Simulation summary

According to BEEF-vdW, Hᵢ in InNi₂Tb₅ (I4/mcm, tetragonal) (remark: 4f moments left out) has a binding energy E_b of one inserted H atom of 0.97 eV, a lattice volume expansion due to a single hydrogen interstitial of 1.1 Å3 and a ΔM_tot of the cell on adding one H atom of 0.00 Bohr magnetons.
According to LDA, interstitial H in RbSrPd4 (F-43m) has a binding energy E_b of one inserted H atom of 0.73 eV, a lattice volume expansion due to a single hydrogen interstitial of 7.5 Å3 and a ΔM_tot of the cell on adding one H atom of 0.00 Bohr magnetons.
According to r2SCAN, Hᵢ in Pd₁₃Ca₃Sb₂ (Cmmm, orthorhombic) has a binding energy E_b of one inserted H atom of 0.19 eV.
According to PBE, Hᵢ in Cu₂ErSi₂ (I4/mmm, tetragonal) (remark: 4f moments left out) has a binding energy E_b of one inserted H atom of -0.85 eV, a lattice volume expansion due to a single hydrogen interstitial of 2.9 Å3 and a ΔM_tot of the cell on adding one H atom of 0.00 Bohr magnetons.
According to r2SCAN, Hᵢ in ZrSc₂TbP₄ (I4/mmm, tetragonal) (remark: 4f moments left out) has a binding energy E_b of one inserted H atom of -1.15 eV, a lattice volume expansion due to a single hydrogen interstitial of 1.7 Å3 and a ΔM_tot of the cell on adding one H atom of 0.00 Bohr magnetons.
According to r2SCAN, interstitial H in Pd9B (R-3) has a binding energy E_b of one inserted H atom of 0.30 eV, a lattice volume expansion due to a single hydrogen interstitial of 3.5 Å3 and a ΔM_tot of the cell on adding one H atom of -0.94 Bohr magnetons.
According to r2SCAN, Hᵢ in W₂VB₄ (P4₂/mmc, tetragonal) has a binding energy E_b of one inserted H atom of -1.60 eV, a lattice volume expansion due to a single hydrogen interstitial of 2.9 Å3 and a ΔM_tot of the cell on adding one H atom of 0.00 Bohr magnetons.
At the r2SCAN level, Hᵢ in Pt₂GdSr (Pmmn, orthorhombic) shows a binding energy E_b of one inserted H atom of 0.37 eV, a lattice volume expansion due to a single hydrogen interstitial of 5.9 Å3 and a ΔM_tot of the cell on adding one H atom of 0.00 Bohr magnetons.
According to r2SCAN, Hᵢ in Mo₅SiB₂ (I4/mcm, tetragonal) has a binding energy E_b of one inserted H atom of -0.08 eV, a lattice volume expansion due to a single hydrogen interstitial of 2.0 Å3 and a ΔM_tot of the cell on adding one H atom of 0.00 Bohr magnetons.
At the r2SCAN level, Hᵢ in BeCaO₂ (P3₁21, trigonal) shows a binding energy E_b of one inserted H atom of -2.55 eV, a lattice volume expansion due to a single hydrogen interstitial of 2.5 Å3 and a ΔM_tot of the cell on adding one H atom of 1 Bohr magnetons.
At the r2SCAN level, Hᵢ in TiZrN₂ (R3̄m, rhombohedral) shows a binding energy E_b of one inserted H atom of -1.66 eV, a lattice volume expansion due to a single hydrogen interstitial of 2.9 Å3 and a ΔM_tot of the cell on adding one H atom of 0.00 Bohr magnetons.
At the r2SCAN level, Hᵢ in BeOs₂Si (Fm3̄m, cubic) shows a binding energy E_b of one inserted H atom of -1.00 eV, a lattice volume expansion due to a single hydrogen interstitial of 3.1 Å3 and a ΔM_tot of the cell on adding one H atom of 0.00 Bohr magnetons.